Calculated properties

Crystal	Case	Method	Remark	Ta 4f7/2 core-level binding energy (CLBE, Fermi-level reference, aligned to one measured peak) [eV]
distorted cubic TaN(100) without adsorbates	surface Ta atom (bonded to 5 N, and to O and C of the adsorbate; 0.6 Å below the adsorbate-free surface's top heavy atom; one of 2 alike) beside intact adsorbed Mo(CO)6, surface coverage 0.65 nm⁻²	PBEsol ΔSCF on r²SCAN+rVV10 geometries	its lab check passed, but had no case like this; the thin slab distorts; the surface is metastable, as it has a lower form; the slab is probably too thin, so it may be 0.4 eV off; its calibration, in a metal, may not carry over	23.94